First-principles data

compound & case & theory & d_min(Sn–O), q = -4 [Å] & magnitude of the Sn displacement from its lattice site for defect charge -4 [Å] \\
\hline
orthorhombic PbZrO3 & substitutional tin impurity at the lead site (Sn_{Pb}), site 4g, CN = 4 (O), d_avg = 2.50 Å & DD-RSH-CAM & 2.39 & 0.66 \\